{"compound": "LuGe3O6H3", "space_group": "R3m", "method": "r²SCAN", "volume [Å³ per atom]": 14.5}
{"compound": "Ti3AsO2", "space_group": "P-3m1", "method": "HISS", "lowest optical phonon at the zone centre (negative if imaginary) [cm⁻¹]": 119.1}
{"compound": "SrAu4Bi4", "space_group": "I4/m", "method": "vdW-DF-cx", "density of states within about 0.2 eV of the Fermi level [states/eV per atom]": 0.364}
{"compound": "C5H3I2N", "space_group": "Fmm2, no. 42", "system": "+1.5% [100] uniaxial strain, lateral dimensions fixed", "method": "r2SCAN+D3(BJ)", "mean electron effective mass [electron masses]": 0.88}
{"compound": "Ge2O7Sr3", "space_group": "I4/mmm, no. 139", "system": "-3% axial strain in the [110] direction", "method": "HSE06", "calculated band gap [eV]": 3.46}
{"compound": "CoCr8", "space_group": "I4/mmm, no. 139", "system": "-2.4% axial strain in the [100] direction", "method": "PBEsol", "net magnetic moment [μB per atom]": 0.25}
{"compound": "Ti2Ta2Se7Te", "space_group": "Pm", "method": "PET-OMAD-S (machine-learned potential)", "remark": "doubtful: it includes the strain energy of another functional's geometry", "formation energy [eV per atom]": -0.92}
{"compound": "CSi4Sn3", "space_group": "Pmm2, no. 25", "system": "+1% (001) biaxial strain", "method": "r²SCAN", "volume [Å³ per atom]": 22.2}
{"compound": "BiCu2In2Sb", "space_group": "P-4m2, no. 115", "system": "under 2 GPa", "method": "MS-B86bl", "calculated band gap [eV]": 0.00}
{"compound": "KTe2Ti", "space_group": "R3m, no. 160", "system": "at the lattice parameters of KZrTe2", "method": "LDA", "density of states within about 0.2 eV of the Fermi level [states/eV per atom]": 0.721, "mean Fermi velocity [10⁵ m/s]": 2.242, "spin polarisation near the Fermi level [%]": 16.29, "largest spin moment on one atom [μB]": 0.366}
{"compound": "Ag2CdSnTe4", "space_group": "I-42m", "system": "+2% uniaxial strain along [001]", "method": "rVV10", "calculated band gap [eV]": 0.00}
{"compound": "Mo3Ta3W2", "space_group": "Immm, no. 71", "method": "LDA (VWN)", "density of states within about 0.2 eV of the Fermi level [states/eV per atom]": 0.466}